crystal	symmetry	system	theory	remark	electron effective mass m* [mₑ]
AlInO<sub>3</sub>	R3c	-	DFT (LDA)	-	0.27
ZrSc<sub>2</sub>BaO<sub>6</sub>	P4/mmm	-	DFT (PBEsol)	-	0.75
CaCN<sub>2</sub>	R-3m	-	DFT (PBEsol)	-	0.60
NbLaO<sub>4</sub>	P-4m2	-	DFT (PBE)	doubtful	0.69
Ga<sub>2</sub>InN<sub>3</sub>	Cm	-1% uniaxial strain along [010]	DFT (PBEsol)	-	0.09
ZnHgSiSe<sub>2</sub>S<sub>2</sub>	P-4	+3% biaxial strain in the (110) plane, other dimensions held	DFT (PBEsol)	-	0.18
Al<sub>4</sub>GaInP<sub>6</sub>	C222	+1.5% uniaxial strain along [010]	GLLB-SC	doubtful	0.38
NiTiO3	R3c	-	DFT (r2SCAN)	-	2.87
BaCa2P2	Cmc21	-	DFT (PBEsol)	-	0.35
BSb	F-43m	-	r2SCAN+D4	-	0.33
Si<sub>2</sub>GeN<sub>4</sub>	P2<sub>1</sub>/m	+2.4% shear strain between [100] and [010]	DFT (r2SCAN)	-	0.42
Ga4Se3S	-	sheet	DFT (PBE)	-	0.18
Al<sub>2</sub>ScLaO<sub>6</sub>	P-3m1	-	DFT (PBEsol)	-	0.40
AlGaP<sub>2</sub>	Pmc2<sub>1</sub>	-	DFT (PBEsol)	-	0.31
Al<sub>2</sub>BN<sub>3</sub>	P3m1	-	DFT (PBE)	doubtful	0.68
AlYO<sub>3</sub>	R-3c	-	DFT (PBEsol)	-	1.02